DFT results

Compound, Space group, System, Functional, Remark, Result
MoCoGe, Pnma, -, SCAN+rVV10, -, density of states within about 0.4 eV of the Fermi level 0.839 states/eV per atom
Ru3As2, P-3m1, -, hybrid DFT (HSE06), -, density of states within about 0.4 eV of the Fermi level 0.416 states/eV per atom
Ca2AgGa3Al4, "P-4m2, #115", "neutral interstitial Al, 30-atom cell", r2SCAN+SOC, -, density of states within about 0.4 eV of the Fermi level 0.238 states/eV per atom
Ru2Cu7Al3, "P3m1, #156", "substitutional Zn on the Cu site (next to 4 Al and 10 Cu), 14.3% Zn", DFT-PBEsol, -, density of states within about 0.4 eV of the Fermi level 0.526 states/eV per atom
IrIn6, "P4/mmm, #123", "substitutional Cu on the Ir site, 1 in 4", hybrid DFT (HSE06), -, density of states within about 0.4 eV of the Fermi level 0.411 states/eV per atom
W6Si3CN2, "P2, #3", -, DFT-PBEsol, -, density of states within about 0.4 eV of the Fermi level 0.425 states/eV per atom; shear modulus (Hill average) 93.34 GPa; Young's modulus (Hill average) 251.4 GPa; highest zone-centre vibration of the computed cell 666.2 cm⁻¹; energy of mixing from W2SiN and W2SiC in the Pmm2 structure -10.48 meV/atom; Poisson's ratio (Hill average) 0.346
IrPt4Ni7, P-3m1, "Pd substituting for Ni (site 1 of 4), 14.3% Pd", DFT (r2SCAN), -, density of states within about 0.4 eV of the Fermi level 1.013 states/eV per atom; spin polarisation near the Fermi level -41.68 %; net spin moment of the cell 6.238 μB; largest spin moment on one atom 0.929 μB
AgBiF5, "C2/c, #15", -, WC, -, density of states within about 0.4 eV of the Fermi level 0.251 states/eV per atom
BaPt2InSn, P-1, "neutral C interstitial, 30-atom cell", DFT-PBEsol, -, density of states within about 0.4 eV of the Fermi level 0.528 states/eV per atom
LiIrBi2O6, "R3, #146", "substitutional Pb on the Bi site (site 1 of 2), 1 in 8", SG4, -, density of states within about 0.4 eV of the Fermi level 0.451 states/eV per atom
Sn2Si9C, "P3m1, #156", "neutral Si vacancy defect (site 1 of 9), 36-atom cell", DFT (r2SCAN), doubtful: a label or description may not fit the structure that was computed, density of states within about 0.4 eV of the Fermi level 0.143 states/eV per atom
TiAl, "Pmma, #51", -, vdW-DF3-opt2, -, density of states within about 0.4 eV of the Fermi level 1.002 states/eV per atom
La6AsP2Te3, "P-1, #2", "substitutional S on the P site, 1 in 8", HSE03, -, density of states within about 0.4 eV of the Fermi level 0.365 states/eV per atom
VRu4Si3, "P4/mmm, #123", "neutral Ru antisite on the vanadium site, 32-atom cell", optB88-vdW, -, density of states within about 0.4 eV of the Fermi level 0.618 states/eV per atom; spin polarisation near the Fermi level 38.70 %; net spin moment of the cell 2.428 μB; largest spin moment on one atom 1.049 μB
Hf2TiTe6, P-3m1, -, rev-vdW-DF2, -, density of states within about 0.4 eV of the Fermi level 0.366 states/eV per atom
CaMn6As4, "P-6m2, #187", -, DFT (r2SCAN), not the ground state, density of states within about 0.4 eV of the Fermi level 0.599 states/eV per atom; spin polarisation near the Fermi level -16.28 %; largest spin moment on one atom 3.689 μB
BaLaTi2O5, "P4/mmm, #123", -, hybrid DFT (HSE06), -, density of states within about 0.4 eV of the Fermi level 0.279 states/eV per atom
CaAg2AlS4, "I-42m, #121", -, DFT (LDA), -, density of states within about 0.4 eV of the Fermi level 0.265 states/eV per atom
VTi3C3N, R3m, "O substituting for N, 1 in 4", DFT (r2SCAN), -, density of states within about 0.4 eV of the Fermi level 0.357 states/eV per atom
MgRh2Si, "Fm-3m, #225", "neutral Si antisite on the Mg site, 32-atom cell", OFR2, -, density of states within about 0.4 eV of the Fermi level 0.503 states/eV per atom
Cu2RhSe4, "P2/m, #10", "neutral N interstitial, 28-atom cell", DFT-PBEsol, -, density of states within about 0.4 eV of the Fermi level 0.364 states/eV per atom
NbVP, "P31m, #157", -, HSEsol+SOC, -, density of states within about 0.4 eV of the Fermi level 0.412 states/eV per atom
NbCoAl, Amm2, "neutral Nb vacancy (next to 5 Al, 7 Co and 4 Nb), 36-atom cell", vdW-DF-C09, -, density of states within about 0.4 eV of the Fermi level 0.938 states/eV per atom
Os4Ga, "I4/m, #87", -, PBEsol+SOC, -, density of states within about 0.4 eV of the Fermi level 0.938 states/eV per atom